DFT results

| Compound | Space group | Theory | Result |
|---|---|---|---|
| BaMgSn<sub>2</sub> | #62 | DFT (r2SCAN) | calculated electronic band gap 0.00 eV |
| Ir<sub>2</sub>NiZn | #12 | DFT (r2SCAN) | volume 13.3 Å^3/atom |
| Al<sub>5</sub>Cu<sub>2</sub> | #15 | DFT (r2SCAN) | L* value 90; a* value 1; color parameter b* -3; CIELAB chroma 3 |
| Cl<sub>7</sub>Mn<sub>2</sub>Tl<sub>2</sub> | #12 | r2SCAN+U+rVV10 | net magnetic moment μ 0.00 μ_B/atom |
| Au<sub>5</sub>CaPd<sub>6</sub> | #71 | DFT (r2SCAN) | ε<sub>1</sub> at 633 nm -4.5; dielectric loss factor ε″ at 633 nm wavelength 18 |
| K<sub>2</sub>Li<sub>2</sub>Te<sub>4</sub>Th | #12 | hybrid DFT (HSE06) | calculated smallest valence-to-conduction band separation at the same k-point 2.00 eV; calculated band gap with SOC 1.80 eV; calculated min. direct gap (incl. SOC) 1.80 eV |
| Au<sub>3</sub>Se<sub>4</sub>V | #215 | r2SCAN+rVV10 | ΔE<sub>hull</sub> 159 meV per atom; E<sub>coh</sub> per atom 3.61 eV atom⁻¹; ρ<sub>calc</sub> 7.54 g/cm^3; E<sub>form</sub> (SOC) -0.217 eV atom⁻¹ |
| Ag<sub>4</sub>BaMg<sub>4</sub> | #87 | DFT (r2SCAN) | unsigned quadrupole coupling constant (QCC) of Mg 5.23 MHz; position of the highest-frequency peak in the magnesium NQR spectrum 1.56 MHz; V<sub>zz</sub>(Ag) 8.52 ×10²¹ V/m²; η of the EFG at Ag 0.31 |
| Bi<sub>2</sub>FeZr<sub>6</sub> | #189 | DFT (r2SCAN) | net magnetic moment μ 0.00 μ_B/atom |
| CuO<sub>4</sub>SnZn | #74 | r2SCAN shifted to the HSE06 gap | zero-frequency electronic refractive index 2.00; electronic contribution to the dielectric constant 3.99; refractive index at a wavelength of 589 nm 2.07; birefringence in the long-wavelength limit 0.098; birefringence Δn at 589 nm 0.117; Abbe number 17 |
| As<sub>4</sub>NiPd<sub>3</sub>TiZr<sub>2</sub> | #6 | DFT (r2SCAN) | occupation n_4d per Pd atom 9.2; band center ε_4d − E<sub>F</sub> of occupied Pd states -3.68 eV; occupation n_4s per As atom 1.6; band center ε_4s − E<sub>F</sub> of occupied As states -12.10 eV; occupation n_4p per As atom 3.8; band center ε_4p − E<sub>F</sub> of occupied As states -4.16 eV |
| C<sub>7</sub>H<sub>5</sub>Br<sub>2</sub>NO | #19 | r2SCAN+rVV10 | occupation n_2p per N atom 3.8; mean energy of the filled nitrogen 2p states measured from the valence band edge -5.44 eV; occupation n_4p per Br atom 5.0; mean energy of the filled bromine 4p states measured from the valence band edge -2.02 eV |
| C<sub>10</sub>H<sub>6</sub>N<sub>4</sub>O<sub>4</sub> | #14 | r2SCAN+rVV10 | electron DOS effective mass 5.9 m_e; effective density of states at the conduction band edge at 300 K 3.6e+20 cm^-3; energy separation to the next conduction band 0.00 eV; effective mass of holes 5.5 m_e; DOS effective mass m*<sub>DOS</sub> (holes) 8.8 m_e; N<sub>V</sub> (300 K) 6.5e+20 cm^-3 |
| Mg<sub>2</sub>Sn<sub>4</sub>Sr<sub>3</sub> | #12 | DFT (r2SCAN) | PDOS(E<sub>F</sub>) of strontium 4d orbitals per eV per atom of Sr 0.20; PDOS(E<sub>F</sub>) of tin 5s orbitals per eV per atom of Sn 0.030; PDOS(E<sub>F</sub>) of tin 5p orbitals per eV per atom of Sn 0.24 |
| La<sub>4</sub>PTe<sub>3</sub> | #65 | r2SCAN+rVV10 | interband ε<sub>2</sub> at 3 eV 4.3; interband ε<sub>2</sub> at 5 eV 9.5 |
| MgRb<sub>2</sub>Se<sub>4</sub>Th | #10 | r2SCAN+rVV10 | electron m* (∥ b) 0.52 m_e; conduction-band effective mass along the [101] axis 0.61 m_e; m<sub>e</sub>* (9° from [10−1]) 5.3 m_e |